Compound	Symmetry	Functional	Remark	TlHSe–TlHTe mixing energy (P-1 endmembers as reference) [meV atom⁻¹]
triclinic Tl4H4Te3Se	P1	HSE06+D3	doubtful: the cell and its end members may not have kept one structure	3.748